DFT results

## orthorhombic Al3PSbAs (Pmm2, No. 25), 1/1 superlattice
r²SCAN results
average electron effective mass: 0.27 m_e

## hexagonal CsMgBr3 (P63/mmc, No. 194)
LAK results
average electron effective mass: 0.32 m_e

## SnPbS2 (Pmn21), 2 + 2 superlattice
rev-vdW-DF2 results
average electron effective mass: 0.20 m_e

## InGaAl2O6 (Cm), 1 + 1 superlattice
r²SCAN results
average electron effective mass: 0.32 m_e

## PbHfO3 (P4mm)
GGA-PBE results
average electron effective mass: 0.30 m_e

## tetragonal ordered AlAs0.5P0.5 (P-4m2, No. 115)
GGA-PBE results
remark: doubtful
average electron effective mass: 0.33 m_e

## 2H-WSe2
revPBE results
average electron effective mass: 0.46 m_e